Calculations on palladium antimonide (PdSb2) (Fm-3m) (wavelength: 633, thickness: 10) with DFT (PBEsol) yield a smallest principal value of ħω_p of 4.93 eV, a R(633 nm) of 62 %, a −ε1/ε2 at 633 nm of 0.10, a lightness L* of 86, a red–green coordinate a* of -6 and a b* (yellowness/blueness) of 2. With r2SCAN meta-GGA, we obtain for manganese rhodium arsenide (MnRhAs) (P-62m) an rms electron velocity at the Fermi level of 2.48 10⁵ m/s and a majority-minus-minority spin difference in the squared Drude plasma frequency Δ(ω_p²) of 0.0 eV². Calculations on PtZrSe4 (R-3m) with r²SCAN+rVV10 yield a mean atomic volume of 24.3 Å3/atom. With self-consistent phonons (a learned potential corrected by r²SCAN, on DFT's structure as the potential relaxed it when warm), we obtain for cubic perovskite CdCsBr3 (temperature: 300) a static ω_min in the supercell (SCPH, r2SCAN-corrected ML potential, T = 300 K) of 20 cm^-1, a static-limit frequency of the lowest-lying mode that doubles the unit cell, from SCPH at room temperature with a machine-learned potential corrected to the r2SCAN level of 20 cm^-1, a static frequency of the lowest Γ-point optical phonon at room temperature from SCPH with an r2SCAN-corrected potential of 42 cm^-1, a lowest optical phonon frequency at q = 0 in the static limit, if the mode is polar, at room temperature from SCPH with a machine-learned potential corrected to r2SCAN of 42 cm^-1, an anharmonicity metric σA (SCPH, T = 300 K, relaxed with an MLFF corrected to the r2SCAN level) of 0.44 and a vibrational free energy at room temperature from SCPH with an r2SCAN-corrected potential of -88.0 meV per atom. Calculations on cubic perovskite MgRbCl3 with DFT-LDA yield a TDDFT absorption depth at 30.4 nm of 106.9 nm, a TDDFT absorption depth at 58.4 nm of 9.5 nm, a TD-DFT reflectivity R at λ = 30.4 nm of 0.42 %, a TD-DFT reflectivity R at λ = 58.4 nm of 10.1 % and an optical penetration depth at 30.4 nm divided by that at 58.4 nm of 11.2. Calculations on potassium chromium tin sulfide (KCrSnS4) (P2/m) with r2SCAN meta-GGA yield an effective mass of electrons of 0.66 m₀. With r²SCAN+rVV10, we obtain for Y2ThSbO4 (P4/mmm) a calculated band gap of 0.00 eV. With r²SCAN, for the best-conducting or the mean polarisation, we obtain for barium actinium niobium oxide (Ba2AcNb7O17) (P2/m) (wavelength: 555, thickness: 200) (remark: above a zero of ε1 at 1.40 eV that is too damped to count) a ħω_p of the lowest plasmon (most conductive polarisation or polarisation average) of 13.73 eV.